First-principles data

Crystal & Space group & Case & Functional & Result \\
\hline
Fe(TeO3)F(011) surface & P2_1/c & outermost layer F, subsurface F and TeO & r2SCAN+U & surface energy 0.63 J m⁻² \\
β-GaSe & P63/mmc & Sb on Se's site, in the growth that favours it most & r2SCAN+rVV10 with HSE06 band edges & defect formation energy ΔHD,q (q = +1, EF = EV) 1.92 eV; defect formation energy ΔHD,q (q = 0, EF = EV) 1.33 eV; defect formation energy ΔHD,q (q = -1, EF = EV) 1.58 eV \\